[PBEsol] monoclinic Na4Cd4P2BiSb in Pm: reflectance at 589 nm = 38.32 %, refractive index at 589 nm = 3.600, extinction coefficient at 589 nm = 1.478, refractive index at 193 nm = 0.729, extinction coefficient at 193 nm = 1.972
[PBEsol] cubic Al4TaHf in F-43m, point defect Zr_Hf, 1 in 4: reflectance at 589 nm = 55.30 %, refractive index at 589 nm = 4.113, extinction coefficient at 589 nm = 3.265, refractive index at 193 nm = 1.373, extinction coefficient at 193 nm = 2.795
[PBEsol] trigonal Na15Rb2CsAs6 in P31m: reflectance at 589 nm = 36.90 %, refractive index at 589 nm = 3.112, extinction coefficient at 589 nm = 1.679, refractive index at 193 nm = 0.656, extinction coefficient at 193 nm = 1.203
[BEEF-vdW] TiAu4Zn3 in Cmmm: reflectance at 589 nm = 65.08 %, refractive index at 589 nm = 2.696, extinction coefficient at 589 nm = 4.149, refractive index at 193 nm = 1.153, extinction coefficient at 193 nm = 1.737
[PBEsol] VInO3 in R3c: reflectance at 589 nm = 17.08 %, refractive index at 589 nm = 1.982, extinction coefficient at 589 nm = 0.817, refractive index at 193 nm = 1.955, extinction coefficient at 193 nm = 1.374
[r2SCAN] PdAu3Cu4Sn4 in I4mm: reflectance at 589 nm = 72.18 %, refractive index at 589 nm = 1.917, extinction coefficient at 589 nm = 4.366, refractive index at 193 nm = 1.049, extinction coefficient at 193 nm = 1.806
[PBEsol] CoNi2Si3 in P4/mmm: reflectance at 589 nm = 52.78 %, refractive index at 589 nm = 2.540, extinction coefficient at 589 nm = 2.998, refractive index at 193 nm = 2.466, extinction coefficient at 193 nm = 3.745
[r2SCAN] rhombohedral CuNO3 in R-3c, point defect Cd_Cu, 1 in 8: reflectance at 589 nm = 45.72 %, refractive index at 589 nm = 1.254, extinction coefficient at 589 nm = 2.040, refractive index at 193 nm = 1.475, extinction coefficient at 193 nm = 0.774
[PBEsol] tetragonal Ga4AgIn3S8 in P4/m: reflectance at 589 nm = 26.16 %, refractive index at 589 nm = 2.973, refractive index at 193 nm = 1.853, extinction coefficient at 193 nm = 1.903
[PBEsol] beta-MoMgO4, point defect Ti_Mg (site 2 of 2), 1 in 4: reflectance at 589 nm = 10.87 %, refractive index at 589 nm = 1.966, extinction coefficient at 589 nm = 0.160, refractive index at 193 nm = 2.079, extinction coefficient at 193 nm = 0.955
[r2SCAN] FrCuF3 in I4/mcm, Au substituting for Cu, 1 in 6: reflectance at 589 nm = 2.544 %, refractive index at 589 nm = 1.010, extinction coefficient at 589 nm = 0.325, refractive index at 193 nm = 1.707, extinction coefficient at 193 nm = 0.129
[BEEF-vdW] hexagonal Ca3Sb2P in P63: reflectance at 589 nm = 39.00 %, refractive index at 589 nm = 3.991, extinction coefficient at 589 nm = 1.124, refractive index at 193 nm = 1.188, extinction coefficient at 193 nm = 2.037
[AM05] tetragonal ZnSe in P42/mnm (remark: doubtful: the k-mesh, or the interpolation on it, may be too coarse): reflectance at 589 nm = 23.03 %, refractive index at 589 nm = 2.827, extinction coefficient at 589 nm = 0.214 [experimental value: ZnSe (F-43m): refractive index = 2.61 (at 600 nm, CVD material)]
[PBEsol] tetragonal AgCuPt3W in I4/mmm: reflectance at 589 nm = 58.69 %, refractive index at 589 nm = 3.197, extinction coefficient at 589 nm = 3.653, refractive index at 193 nm = 1.464, extinction coefficient at 193 nm = 1.875
[HSE06+BSE] cubic IrAsSe in P213: reflectance at 589 nm = 40.26 %, refractive index at 589 nm = 4.472
[PBEsol] tetragonal Ag2Pt3W in P4/mmm: reflectance at 589 nm = 59.95 %, refractive index at 589 nm = 3.073, extinction coefficient at 589 nm = 3.755, refractive index at 193 nm = 1.474, extinction coefficient at 193 nm = 1.820